DFT results

We ran Boltzmann equation in PET-OMAD, on a structure that the potential relaxed and DFT didn't on bismuth diselenide (C2/m, No. 12) (temperature: 300) and found that its MFP below which phonons contribute 50% of κ_lat at 300 K (ML potential, BTE) is 7.9 nm.